Calculated properties

1. N2 Sc1 Y1 in Pmmn, under biaxial strain of -0.75% in the (001) plane: DFT (PBEsol) total energy per atom referenced to zero strain 2.027 meV/atom, mean in-plane normal stress in the tension-positive convention -3.151 GPa
2. B2 P1 Sb1 in R3m, +2% [11-20] uniaxial strain, lateral dimensions fixed: DFT (r2SCAN) total energy per atom referenced to zero strain 5.056 meV/atom, uniaxial tensile stress (negative in compression) 5.333 GPa
3. La2 O2 Se1 in I4/mmm, under biaxial strain of -0.5% in the (001) plane: MS1 total energy per atom referenced to zero strain 0.687 meV/atom, mean in-plane normal stress in the tension-positive convention -0.919 GPa
4. Bi1 Ir1 P1 in P2₁/c: DFT (r2SCAN) max. Γ phonon freq. (computed cell) 454.0 cm^-1
5. C3 Si1 Ti1 V1 in P3m1, shear strain of +3.6% between the [11-20] and [1-100] directions: DFT (PBEsol) DOS within ~0.2 eV of EF 0.429 states/eV per atom, total energy per atom referenced to zero strain 4.627 meV/atom, τ_shear 3.645 GPa
6. Mn3FeAg2Al6 in I4mm: PET-OMat-S (machine-learned potential) VRH shear modulus G 56.39 GPa, E_VRH 145.7 GPa, max. Γ phonon freq. (computed cell) 356.4 cm^-1, E_mix (ref. Fe₂AgAl₃ and Mn₂AgAl₃, both P4/mmm) 11.85 meV/atom, Poisson's ratio from the Hill-averaged bulk and shear moduli 0.292, polycrystalline longitudinal sound velocity 5.714 km s⁻¹
7. Cd2SeTe in I-42d: bond-order (force field) V/N 31 Å^3/atom
8. Au1 Li1 Pt1 Ti1 in I-4m2: DFT (PBEsol) lowest optical-branch frequency at the BZ center (negative for an imaginary mode) 82.19 cm^-1
9. H5NBr2 in Imm2: HSE06+D3 calculated VBM–CBM gap 5.7 eV
10. Cd2 Hg1 S2 Se1 in P1: rVV10 polycrystalline longitudinal sound velocity 3.058 km s⁻¹, aggregate shear-wave velocity VS 1.635 km s⁻¹, Debye temperature ΘD from the average sound velocity 187.7 K
11. As3 B2 In2 P1 in Cm: hybrid DFT (HSE06) calculated VBM–CBM gap 0.5 eV
12. Ca1 F6 In1 V1 in P312, under uniaxial strain of -2.25% in the [0001] direction: HSEsol maximum local spin moment 1.645 Bohr magnetons, total energy per atom referenced to zero strain 0.581 meV/atom, uniaxial tensile stress (negative in compression) -0.459 GPa
13. Ba1 Sn1 Sr1 in F-43m: DFT (PBEsol) V/N 45 Å^3/atom
14. Nb1 Ta2 W3 in Cmm2: DFT (PBEsol) polycrystalline longitudinal sound velocity 4.733 km s⁻¹, aggregate shear-wave velocity VS 2.362 km s⁻¹, Debye temperature ΘD from the average sound velocity 309.7 K
15. Au4 La2 Nb3 Ta1 in C222, fixed La₂TaNb₃Ir₄ cell: DFT (PBEsol) lowest optical-branch frequency at the BZ center (negative for an imaginary mode) -77.85 cm^-1
16. hexagonal BN, under uniaxial strain of -1.5% in the [1-100] direction: DFT (LDA) total energy per atom referenced to zero strain 5.331 meV/atom, uniaxial tensile stress (negative in compression) -13.10 GPa
17. At3 La1 in Cmcm: rVV10 (remark: without LO-TO splitting) ω_max(Γ) 125 cm^-1
18. Bi1 In2 La1 Te4 in P2/m, under biaxial strain of +2.4% in the (001) plane: DFT (r2SCAN) longest Te–X distance (X = first-shell neighbor) 3.423 angstrom, strain perpendicular to the (001) plane -2.772 %
19. Lu1 Sc1 Se2 in P4/mmm: hybrid DFT (HSE06) ΔEf -1.7 eV/atom
20. Ti4NbWAl6 in C2/m: PET-OMat-S (machine-learned potential) (remark: without LO-TO splitting) ω_max(Γ) 329 cm^-1
21. Co3 Mo1 Si4 in R3: GFN1-xTB (tight binding) lowest optical-branch frequency at the BZ center (negative for an imaginary mode) 82.00 cm^-1
22. In2GaPAs2 in I-4m2: hybrid DFT (HSE06) effective mass of electrons 0.05 m₀
23. C4 Nb2 Ta1 W1 in P3m1: hybrid DFT (HSE06) DOS within ~0.2 eV of EF 0.492 states/eV per atom
24. Ir3 Mg1 V2 in P4/mmm: DFT (PBEsol) V/N 14 Å^3/atom